Computed values

Formula; System; Functional; Remark; Result
Hf0.5Zr0.5O2:Te (Pca2₁, Te on 12.5% of cation sites); stress-free, one quasi-random Hf14Zr14Te4O64 cell; HSE06; -; "direction-averaged clamped-strain static permittivity 32.7; ε_aa(0) at fixed strain, a being the long axis 42.7; strain-clamped static dielectric constant ε_bb 28.2; static relative permittivity ε_r along the polar c-axis at constant strain 27.0"
ZrO2, tetragonal, S.G. P42/nmc, cation sites 6.25% Ga and 6.25% V; stress-free, one quasi-random Zr28Ga2V2O64 cell; r2SCAN; "the same calculation in r2SCAN+rVV10 missed its lab check; the tetragonal cell is distorted, and is tetragonal only on average"; "direction-averaged clamped-strain static permittivity 34.1; smallest principal static relative permittivity, strain-clamped 20.1; intermediate principal static dielectric constant at constant strain 38.4; largest principal static dielectric constant at fixed strain 43.9"
P21/c Hf0.5Zr0.5O2 with 6.25% of the cations replaced by Mn, charge-balanced by O vacancies at 3.12% site concentration; stress-free, one quasi-random Hf15Zr15Mn2O62 cell; r²SCAN+rVV10; -; "direction-averaged clamped-strain static permittivity 18.0; smallest principal static relative permittivity, strain-clamped 15.3; intermediate principal static dielectric constant at constant strain 18.9; largest principal static dielectric constant at fixed strain 19.9"
monoclinic (P21/c) HfO2 where Al and Sc occupy 6.25% and 6.25% of the cation sites and compensating vacancies occupy 3.12% of the O sites; stress-free, one quasi-random Hf28Al2Sc2O62 cell; r2SCAN; -; "direction-averaged clamped-strain static permittivity 18.0; smallest principal static relative permittivity, strain-clamped 15.3; intermediate principal static dielectric constant at constant strain 18.4; largest principal static dielectric constant at fixed strain 20.2"